First-principles data

[HSE06] ordered ZnSe0.25S0.75 (P-43m), Fe_Zn defect, atomically ordered alloy (remark: this method missed its lab check on levels): zero-phonon energy for electron capture at a centre of charge +1 = 2.48 eV, dFC (electron capture, initial charge state +1) = 0.32 eV, average phonon energy ⟨ħω⟩ for electron trapping at a defect of charge +1 = 35 meV, lower bound on the HR factor for electron capture at charge +1 = 9.2, classical nonradiative multiphonon (NMP) barrier for electron capture in charge state +1 = 3.60 eV, PL band maximum ħω_max for radiative capture of a CBM electron in charge state +1 = 2.15 eV
[HSE06] HfSiO4 (I41/amd), Sb_Hf defect, charge 0, spin 1/2, about D2d symmetry, nucleus: Si with 4 O at 1.62 to 1.63 Å, 3.63 Å from the atom with the most spin, mean of 4 alike (remark: this charge is never the stable one; the isotropic part lacks core polarization): ²⁹Si a_iso = -13.6 MHz, axial component b of the ²⁹Si hyperfine tensor (A∥ = a + 2b) = -1.63 MHz
[one-shot HSE06 on r²SCAN+rVV10 orbitals and geometries] a free-standing (110) film of 8 cation layers cut from cubic (fluorite, Fm-3m) CeO2, with 2 NH3 taken up on each face per 42 Å² cell (remark: not checked against measurements; sensitive to the arrangement of H): ionization energy shift with respect to the bare film (referenced to the bulk band edge, average of both faces) = -1.05 eV
[r2SCAN] vacancy on the Ga site near the interface of SiO2 on both polar surfaces of Al0.25Ga0.75N, d = 3.9 Å from interface 2 into Al0.25Ga0.75N, (000-1) N-face of Al0.25Ga0.75N abutting SiO2, NN: 4 N (remark: one site in one model; the defect moves or rebonds away from this site; not converged with the cell's size; the same calculation in HSE06 missed its lab check): defect transition level (+3/+2) above EV of Al0.25Ga0.75N = 0.54 eV
[B3LYP-D4/C-PCM] first intermediate in the aqueous cleavage of the Ti-O bond of Ti(OSiH3)2(OH)-OSiH3 (a cluster model of a silicate of Ti) by H3PO4, 3 further explicit waters, etchant at 1 mol/L, a path on which the metal first binds the new group; at this point: with the bond whole and a new group other than water on the metal: distance between the central Ti and the leaving O = 1.830 angstrom
[r²SCAN on HSE06 geometries] beta-Ga2O3 (C2/m), Mg_Ga–Fe_Ga complex, charge -1, spin 5/2, on the Ga site with 6 O at a mean 2.00 Å and the Ga site with 6 O at a mean 2.00 Å, about C1 symmetry, nucleus: O with 3 Ga at 1.85 to 2.09 Å and 1 Fe at 2.07 Å, 2.07 Å from the atom with the most spin (remark: in a test radical the isotropic part was over 25% off the all-electron value): isotropic ¹⁷O HFCC = -11.3 MHz, ¹⁷O anisotropic hfi parameter (A∥ − a)/2 = -3.07 MHz
[ωB97M-V/SMD//B3LYP-D4] conversion of Si(NH2)3(OSiH3) and H2O2 to Si(NH2)3(OOH) and SiH3(OH) in an aqueous medium, un-ionized molecules at 1 M in pure water, without explicit solvation (remark: checked against only a few measurements): change in Gibbs energy on reaction at 25 °C = 20.8 kJ/mol, reaction electronic energy = 28.0 kJ/mol
[PBEsol on HSE06 geometries] ordered Hf0.5Zr0.5O2 (Pc), Sr_Hf–N_O complex, polar orthorhombic phase, Hf and Zr in alternate (001) planes, charge +2, spin 1/2, on the O site with 2 Hf and 1 Zr at a mean 2.11 Å, about C1 symmetry, nucleus: Hf with 7 O at 2.01 to 2.35 Å and 1 N at 2.65 Å, 2.65 Å from the atom with the most spin: spin density integrated over the atom's Voronoi cell = 0.003 electrons
[RPBE] nitrogen at the coincidence-lattice interface of iridium (111) with the (0001) face of β-phase Si3N4, one impurity atom per 1.60 nm², near-coincidence match of 25:3 surface cells, in-plane rotation 30°, misfit accommodated by straining Si3N4 3.2% and 3.2% (remark: not checked against measurements; an idealized interface, with no sites tried inside the Si3N4; may include a gain of the host's own): ΔE_seg for the lowest-energy segregation site, bulk Ir interstitial reference (negative = attractive) = -2.62 eV
[r2SCAN] amorphous In-Ga-Zn-O (In:Ga:Zn = 2:1:3), Zn atom (bonded to 4 O; 2.83 Å from the defect) at an O vacancy (charge +2; the missing O was bonded to 3 In and 1 Zn; nearest metals In at 2.3 Å, In at 2.3 Å, In at 2.4 Å, Zn at 2.8 Å and Zn at 3.3 Å) (remark: such values missed their lab check; a learned potential made the glass): ⁶⁷Zn quadrupolar coupling constant C_Q = 27.2 MHz, EFG asymmetry parameter η = 0.73
[LDA] In/Ta co-substituted anatase TiO2 with 1 In and 1 Ta on the Ti sublattice per 16 f.u., lowest-energy arrangement from the search, unstressed, space group Pmm2 (No. 25), ideal-anatase axes a ≤ b, single-domain, T = 0 K, strain held fixed (remark: the same calculation in r2SCAN+rVV10 missed its lab check; functionals disagree on whether it's polar): dielectric constant along b between fields of ±1 MV/cm = 56.2, b-axis polarisation at 1 MV/cm relative to zero field = 4.89 μC cm⁻², energy storage density at 1 MV/cm along b = 2.42 J/cm³
[DD-PBE0 on HSE06 geometries] monoclinic HfO2, Te_O defect, charge -1, spin 1/2, on the O site with 3 Hf at a mean 2.08 Å, about C1 symmetry, nucleus: Hf with 7 O at 2.05 to 2.24 Å, 3.45 Å from the atom with the most spin (remark: hardly checked against measurements for such a metal; the orbital term is left out, and may be large; the isotropic part lacks core polarization): ¹⁷⁷Hf Fermi contact hyperfine interaction = 8.65 MHz, ¹⁷⁷Hf dipolar HFC A_dip (A∥ = A_iso + 2A_dip) = -0.30 MHz
[ωB97M-V/C-PCM//B3LYP-D4] aqueous H2O2 + F⁻ oxidation of the Si–C bond of Si(OSiH3)2(OH)–CH3, a cluster model of low-κ OSG, multi-step oxidation pathway, 3 extra explicit waters, 1 mol L⁻¹ pre-associated etchant (remark: this method missed its lab check; probably too high, as this functional overestimates saddles with a long O-O bond): Gibbs free energy of activation ΔG‡ at 25 °C for the greatest climb from the reactants or any previously reached minimum = 160.1 kJ/mol, log10(k_Eyring/s⁻¹) per bond at 25 °C with 1 mol/L pre-associated etchant = -15.2
[r²SCAN ΔSCF on r²SCAN+rVV10 geometries] bare Si0.5Ge0.5(100), with buckled dimers (p(2×2)), O atom (bonded to O, and to Si of the surface) of intact adsorbed O2, coverage 0.82 per nm² (remark: not checked against measurements; one random arrangement of the alloy; at best metastable, as a reacted form is lower): initial-state term of ΔEB(O 1s) relative to O attached to 2 H in H2O gas = 1.22 eV
[r²SCAN ΔSCF on r²SCAN+rVV10 geometries] clean (0001) surface of β-Si3N4, C atom (in C2H8NSi; bonded to 3 H and N; one of 2 alike) of reacted SiH3(NMe2) (split into C2H8NSi (on N and Si) and H (on Si)), surface coverage 0.67 nm⁻² (remark: its lab check passed, but had no case like this; the surface is metastable, as it has a lower form; other products may be lower): C 1s core ionization energy (relative to the vacuum level of the surface with no adsorbate, calibrated using one experimental peak) = 291.81 eV
[r²SCAN on HSE06 geometries] 2H-AlN, Y_Al–Ti_Al complex, charge 0, spin 1/2, about Cs symmetry, nucleus: Al with 4 N at 1.88 to 1.92 Å, 2.99 Å from the atom with the most spin (remark: the isotropic part lacks core polarization): ²⁷Al Fermi contact coupling A_iso = 23.5 MHz, b(²⁷Al) = (A∥ − A_iso)/2 = 0.88 MHz
[harmonic transition-state theory on RPBE//rev-vdW-DF2] elementary step (CH3)2NNH2* → N(CH3)2* + NH2* on the Ru(0001) surface precovered by acetylacetonate (2.5 per nm²), 1.59 nm² cell, acac: acetylacetonate (remark: may be too fast, as any rise to the separated fragments isn't counted): log10(k1/s⁻¹), forward step, T = 200 °C = 9.3, log10(k1/s⁻¹), forward step, T = 300 °C = 10.0, log10(k1/s⁻¹), forward step, T = 400 °C = 10.5
[binary-encounter-Bethe (BEB) theory on G0W0 levels//ωB97X-D3(BJ)] gaseous In(OH), name: hydroxoindium (remark: this method missed its lab check): total electron-impact ionization cross section at the peak = 6.77 Å²
[r2SCAN] amorphous In-Ga-Zn oxide (In:Ga:Zn = 1:3:2), Zn atom (bonded to 4 O; 3.59 Å from the defect) at interstitial H (charge +1; as a hydroxyl; nearest metals Ga at 2.4 Å, Zn at 2.6 Å, Ga at 2.7 Å, Ga at 2.9 Å and Zn at 3.0 Å) (remark: such values missed their lab check; a learned potential made the glass): ⁶⁷Zn quadrupolar coupling constant C_Q = -23.1 MHz, EFG asymmetry parameter η = 0.29
[HSE06] missing As atom near the Al2O3/In0.5Ga0.5As(001) interface, As-terminated on the In0.5Ga0.5As side, 3.8 Å from interface 1 toward the In0.5Ga0.5As bulk, top As-terminated (001) In0.5Ga0.5As/Al2O3 boundary, bonds to 2 Ga + 2 In (remark: one site in one model; this method missed its lab check): isotropic 69Ga hyperfine parameter at the most spin-polarized atom in charge state -2 = 969.3 MHz
[HSE06 (relaxed in HSE06)] interstitial H in amorphous In-Sn-Zn oxide (In:Sn:Zn = 4:1:1), mean over sites, Fermi level at the conduction band minimum, against ½H2 (remark: a learned potential made the glass; not checked against measurements; some of its traps are shallow in r2SCAN, and may ionise in a larger cell): defect formation energy E^f[X^q] for q = -1 = 0.92 eV
[rev-vdW-DF2] adsorbate-free Co(0001) surface, ordered monolayer of the sulfonic acid C6H6O3S (R-SO3H → RSO3* + ½ H2, R = phenyl), grafting density 3.81 molecules/nm², 2 per simulation cell (remark: this kind of calculation missed its lab check; such changes were mostly too negative): work function difference (coated minus uncoated) = -2.61 eV
[LAK on r²SCAN geometries] amorphous form of In2O3, O atom (bonded to 3 In; 3.26 Å from the defect) at interstitial H (charge -1; as a hydroxyl; nearest metals In at 2.5 Å, In at 2.6 Å, In at 2.8 Å, In at 2.9 Å and In at 3.3 Å) (remark: such values missed their lab check; a learned potential made the glass; it may ionize in a larger cell; metals trap two of the electrons, and in HSE06 such forms are almost never as stable as charge +1): electric quadrupole coupling constant C_Q of the O-17 nucleus = 4.67 MHz
[ωB97M-V/C-PCM//B3LYP-D4] the aqueous cleavage of the Si-O bond of Si(OH)2-O in the ring Si(OH)2O(SiH2O) (a cluster model of strained SiO2) by HO2⁻ (keeping its O-O bond), 3 further explicit waters, etchant at 1 mol/L, associative path (remark: this method missed its lab check; another of the molecules may react from a side branch more easily): Gibbs free energy of activation ΔG‡ at 25 °C for the greatest climb from the reactants or any previously reached minimum = 35.8 kJ/mol, log10 of the Eyring rate constant per bond (s⁻¹) at 25 °C and 1 M etchant = 6.5